Calculated properties

4H-SiC, oxygen interstitial next to a silicon vacancy, 4H polytype, charge -1, spin 1/2, on the hexagonal site of Si, about Cs symmetry | PBEsol on HSE06 geometries | total net spin on carbon atoms: 0.85 electrons | total net spin on oxygen atoms: 0.05 electrons | total net spin on silicon atoms: 0.10 electrons